transition state of the gas-phase ligand exchange Ta((CH3)3CN)(N(CH3)2)3 + SiH2Cl2 → TaH((CH3)3CN)(N(CH3)2)2 + SiHCl2N(CH3)2, singlet path by ωB97X-D3(BJ) => Ta-N distance (breaking bond) 2.10 Å, Ta-N Mayer bond order (breaking bond) 0.71, Si-H distance (breaking bond) 1.48 Å, Si-H Mayer bond order (breaking bond) 0.86, Ta-H distance (forming bond) 2.62 Å, Ta-H Mayer bond order (forming bond) 0.07